Simulation summary

Hf2Si2O5N2 (amorphous), reaction Hf-O + HCl → Hf-Cl + H-O of one molecule with one Hf-O bond, one 1.97 Å bond taken as typical, glass before the molecule comes: attacked Hf with 4 O and 2 N neighbours, leaving O with 2 Hf at an angle of 132° to the bond; r²SCAN+rVV10 (remark: a learned potential made the glass); atoms-in-molecules (AIM) charge on the Hf undergoing attack 2.56 e; q_Bader(leaving O) -1.23 e